With LAK, we obtain for Sn2AsPS6 in R3 (remark: doubtful) a mean electron mass of 0.86 electron masses. With DFT (LDA), we obtain for Sn2NaCsO3 in C2 a mean electron mass of 0.64 electron masses. Calculations on Zn2CdMg5O8 in P4/mmm with DFT-PBEsol yield a mean electron mass of 0.29 electron masses. Calculations on HgAg2SiTe4 in I-42m with DFT-r2SCAN (remark: doubtful: the gap is so narrow that the bands may be inverted) yield a mean electron mass of 0.04 electron masses. With DFT-PBEsol, we obtain for BaZnBiH in P3m1 a mean electron mass of 0.04 electron masses. Calculations on ordered ZnS0.6Te0.4 in C2 with DFT-r2SCAN yield a mean electron mass of 0.15 electron masses. Calculations on AgNa2LaI6 in R3 with DFT-r2SCAN (remark: doubtful: two programs disagree under PBEsol) yield a mean electron mass of 1.62 electron masses. With r2SCAN+D3(BJ), we obtain for Sb6WO12 in R-3 (remark: doubtful) a mean electron mass of 1.24 electron masses.